crystal & symmetry & case & functional & remark & total spin magnetic moment of the cell [Bohr magnetons] & largest atomic spin magnetic moment [Bohr magnetons] \\
\hline
VO2 & Pnma & P substituting for O (2-fold site), 1 in 16 & DFT-PBEsol & doubtful: the moment doesn't fit the electron count, so bands are partly filled on this k-mesh & 6.79 & 0.723 \\
FeMg$_3$F$_8$ & Cmmm & neutral F vacancy defect (site 3 of 3), 24-atom host supercell & DFT-r2SCAN & - & 7 & 3.619 \\
Al3Ga5As8 & P1 & neutral As vacancy (site 5 of 8), 32-atom cell & PBE+D3 & doubtful & 0.442 & 0.086 \\
zinc-blende AlAs & - & Hg-on-Al substitution, 1/27 substitution & r2SCAN+D3(BJ) & doubtful & 0.250 & 0.019 \\